Calculated properties

Formula & Symmetry & Functional & Result \\
\hline
Sr2CrMoO8 & I-4m2 & MACE-MPA-0 (machine-learned potential) & elastic constant C44 18.28 GPa; Poisson's ratio (Hill average) 0.349; longitudinal speed of sound in a polycrystal 4.627 km/s; transverse speed of sound in a polycrystal 2.229 km/s; elastic Debye temperature 290.5 K \\
AlGa2P3 & P3m1, no. 156 & DFT-LDA & volume 19.8 Å³ per atom \\